DFT results

| crystal | functional | zero-field splitting parameter D [MHz] | rhombic zero-field splitting parameter E [MHz] |
|---|---|---|---|
| 3C-SiC:NV⁻ with one back C at an applied strain of (−2, +2, 0)% | PBE (216 sites) | 1016 | 176 |